1. Sr2CoInO5 (Cmc21), at a temperature of 600 K: r²SCAN+U frequency below which heat is carried in 100 nm grains (50%) 83 cm-1, frequency below which heat is carried in 100 nm grains (90%) 306 cm-1
2. ZnMnInS4 (Imma), at a temperature of 600 K: DFT (r2SCAN) frequency below which heat is carried in 100 nm grains (50%) 51 cm-1, frequency below which heat is carried in 100 nm grains (90%) 161 cm-1
3. Ga2S3 (Cm), at a temperature of 600 K: r²SCAN+rVV10 frequency below which heat is carried in 100 nm grains (50%) 61 cm-1, frequency below which heat is carried in 100 nm grains (90%) 128 cm-1
4. Ga2(HPO3)3 (P63/m), at a temperature of 600 K: DFT (r2SCAN) frequency below which heat is carried in 100 nm grains (50%) 56 cm-1, frequency below which heat is carried in 100 nm grains (90%) 256 cm-1